Si₄₂C₁₀O₆₄ model of amorphous silicon oxycarbide containing 9 at.% carbon and no hydrogen, one HF molecule, site of lowest insertion energy in one supercell, nearest atom of the unperturbed glass 2.62 Å from its center, tightest contact H–O 1.69 Å; PBE0-D3(BJ) on r²SCAN+rVV10 geometries (remark: not checked against measurements; the glass is a bond-switching model; for the intact gas, which may also react with the glass); E_sol (vs. free gas, < 0 if bound) -0.43 eV